First-principles data

1. EuAuSn (Imm2, no. 44): r²SCAN formation enthalpy -0.8 eV atom⁻¹
2. ScPd2AgAl2 (P-3m1): r²SCAN formation enthalpy -0.7 eV atom⁻¹
3. Sr2Mg3Bi4 (Cmce, no. 64): r²SCAN+rVV10 formation enthalpy -0.7 eV atom⁻¹
4. SrSmCuTe3 (Cmcm, no. 63): r²SCAN+rVV10 formation enthalpy -1.4 eV atom⁻¹
5. SmAuSn (P63mc, no. 186): r²SCAN formation enthalpy -0.9 eV atom⁻¹
6. Mg3Pd3AgZn2 (P-62m, no. 189): r²SCAN formation enthalpy -0.4 eV atom⁻¹
7. BaCaSb (P4/nmm): r²SCAN+rVV10 formation enthalpy -1.1 eV atom⁻¹
8. Sr2WO5 (Cmcm, no. 63): r²SCAN formation enthalpy -2.8 eV atom⁻¹
9. Cs3Te2OF10 (I4/mmm, no. 139): r²SCAN formation enthalpy -2.4 eV atom⁻¹
10. In (R-3m, no. 166): r²SCAN formation enthalpy 0.0 eV atom⁻¹
11. BaMgSn3 (I-4m2, no. 119): r²SCAN formation enthalpy -0.4 eV atom⁻¹
12. K2NpPuBr8 (P-1, no. 2): r²SCAN+rVV10 formation enthalpy -1.9 eV atom⁻¹
13. Ba5InGa2 (I4/mcm, no. 140): r²SCAN formation enthalpy -0.4 eV atom⁻¹
14. Ca2(O2)Cl3 (C2/m, no. 12): r²SCAN formation enthalpy -2.2 eV atom⁻¹
15. La7Rh2Ge2 (Imm2, no. 44): r²SCAN formation enthalpy -0.7 eV atom⁻¹
16. BaMnSnSe4 (Fdd2, no. 43): r²SCAN+rVV10 formation enthalpy -1.2 eV atom⁻¹